First-principles data

## zinc-blende GaAs (F-43m), B on Ga's site next to O on As's site, charge 0, spin 1/2, about C3v symmetry, nucleus: As with 1 B at 2.06 Å and 3 Ga at 2.47 to 2.49 Å, 2.06 Å from the atom with the most spin, mean of 3 alike
DFT-HSE06 results
remark: this charge is never the stable one; the isotropic part lacks core polarization; in a test radical the isotropic part was over 25% off the all-electron value
⁷⁵As isotropic hyperfine coupling constant a_iso: -37.8 MHz
b(⁷⁵As) (anisotropic hf term, A∥ = a + 2b): 4.14 MHz